Computed values

HSE12s gives a (001) thin film of Zn3In (approximately 8 Å thick, with Pb on the outermost In sites) (remark: doubtful) a density of states within about 0.2 eV of the Fermi level of 0.178 states/eV per atom.
DFT-PBEsol predicts that Au6GeBi2 (0001) (space group P-3m1) (t_film = 5.8 Å) (remark: doubtful) has a density of states within about 0.2 eV of the Fermi level of 0.378 states/eV per atom.
DFT (LDA) gives NbAu2Ag (110) (space group P4/mmm) (t_film = 6.1 Å) a density of states within about 0.2 eV of the Fermi level of 0.643 states/eV per atom.
HSE12s predicts that Fe4CoGa (space group P4/mmm) has a density of states within about 0.2 eV of the Fermi level of 0.221 states/eV per atom, a spin polarisation near the Fermi level of -8.75 % and a largest spin moment on one atom of 3.405 μB.
DFT-PBEsol predicts that HfNbInC (11-20) (space group P-3m1) (t_film = 4.8 Å) has a density of states within about 0.2 eV of the Fermi level of 0.677 states/eV per atom.
DFT (LDA) predicts that the (11-20) surface of PtPdSi4 (space group R-3m) (8.2 Å film) has a density of states within about 0.2 eV of the Fermi level of 0.222 states/eV per atom.
DFT-PBEsol predicts that ScHfN (space group P3m1) has a density of states within about 0.2 eV of the Fermi level of 0.689 states/eV per atom, a mean Fermi velocity of 2.714 10⁵ m/s, a shear modulus (Hill average) of 41.34 GPa, a Young's modulus (Hill average) of 112.4 GPa, an elastic constant C11 of 290.8 GPa and an elastic constant C12 of 48.63 GPa.
DFT (LDA) predicts that AgCuAu2Sn2 (010) (space group Cmme) (t_film = 13.3 Å) has a density of states within about 0.2 eV of the Fermi level of 0.375 states/eV per atom.
WC gives MgYSc (space group P4/nmm) a density of states within about 0.2 eV of the Fermi level of 1.217 states/eV per atom.
DFT-HSE06 gives ScCo2ZnGe2 (space group P-3m1) a density of states within about 0.2 eV of the Fermi level of 0.377 states/eV per atom.
DFT-PBEsol predicts that Pd5Ni4 (space group Immm) has a density of states within about 0.2 eV of the Fermi level of 1.587 states/eV per atom, a spin polarisation near the Fermi level of -75.88 % and a largest spin moment on one atom of 0.840 μB.
DFT-r2SCAN gives LaYAl2 (110) (space group P4/mmm) (t_film = 20.6 Å) a density of states within about 0.2 eV of the Fermi level of 0.470 states/eV per atom.
DFT-HSE06 gives W2NiB2 (space group Immm) a density of states within about 0.2 eV of the Fermi level of 0.218 states/eV per atom.
DFT (LDA) gives an atomically thin sheet of Ta2MoS5Se (space group Cm) (2-layer stack) a density of states within about 0.2 eV of the Fermi level of 0.619 states/eV per atom.
optB88-vdW predicts that the (001) surface of CaNi4Sn6 (space group I-42m) (4.7 Å film) has a density of states within about 0.2 eV of the Fermi level of 0.665 states/eV per atom.
DFT-PBEsol gives a (110) thin film of HfTiMnRh (approximately 9 Å thick, with Re on the outermost Mn sites) a density of states within about 0.2 eV of the Fermi level of 0.766 states/eV per atom.
r2SCAN+SOC predicts that ZnSnBi2 (110) (space group I-42d) (t_film = 9.1 Å) has a density of states within about 0.2 eV of the Fermi level of 0.136 states/eV per atom.
DFT-HSE06 predicts that Zr3AlN (110) (space group Cmcm) (t_film = 12.8 Å) has a density of states within about 0.2 eV of the Fermi level of 0.562 states/eV per atom.
DFT-PBEsol gives TiRh2Si (100) (space group I4/mmm) (t_film = 5.9 Å) a density of states within about 0.2 eV of the Fermi level of 0.685 states/eV per atom.
AM05 gives Ti2In2N (11-20) (space group R-3m) (t_film = 6.2 Å) a density of states within about 0.2 eV of the Fermi level of 0.638 states/eV per atom.
DFT-HSE06 predicts that Pd2AuAgSn4 (10-10) (space group P-3m1) (t_film = 10.8 Å) has a density of states within about 0.2 eV of the Fermi level of 0.395 states/eV per atom.
DFT-PBEsol predicts that a (110) thin film of MgYPdAu (approximately 12 Å thick, with Ag on the outermost Au sites) has a density of states within about 0.2 eV of the Fermi level of 0.614 states/eV per atom.
DFT-r2SCAN gives CoNi3Al3 (100) (space group Imm2) (t_film = 4.0 Å) a density of states within about 0.2 eV of the Fermi level of 0.776 states/eV per atom, a spin polarisation near the Fermi level of -33.37 % and a largest spin moment on one atom of 1.831 μB.
DFT-HSE06 gives a (10-10) thin film of Mg5Bi (approximately 8 Å in thickness, {11-20}-oriented in the parent hexagonal frame, cadmium in place of the outermost magnesium) a density of states within about 0.2 eV of the Fermi level of 0.340 states/eV per atom.
MVS gives the (001) surface of LaIr4Ge6 (space group I-42m) (8.9 Å film) a density of states within about 0.2 eV of the Fermi level of 0.340 states/eV per atom.
DFT-r2SCAN predicts that ScZr7 (100) (space group Immm) (t_film = 7.8 Å) has a density of states within about 0.2 eV of the Fermi level of 1.164 states/eV per atom.
DFT (LDA) gives Ge3Se4 (110) (space group C2/m) (t_film = 3.6 Å) (remark: doubtful) a density of states within about 0.2 eV of the Fermi level of 0.453 states/eV per atom.
r2SCAN+SOC predicts that Ca3Pd2Au (space group Cmmm) has a density of states within about 0.2 eV of the Fermi level of 0.303 states/eV per atom.
DFT-HSE06 predicts that MgHf2Ir3 (space group P4/mmm) has a density of states within about 0.2 eV of the Fermi level of 0.287 states/eV per atom.
DFT-HSE06 predicts that YNiAl3 (001) (space group Pnma) (t_film = 10.6 Å) has a density of states within about 0.2 eV of the Fermi level of 0.370 states/eV per atom.
optB88-vdW gives Y5HfN6 (010) (space group C2/m) (t_film = 5.1 Å) a density of states within about 0.2 eV of the Fermi level of 0.275 states/eV per atom.
DFT-r2SCAN gives CuTiGe (space group I4/mmm) a density of states within about 0.2 eV of the Fermi level of 0.335 states/eV per atom.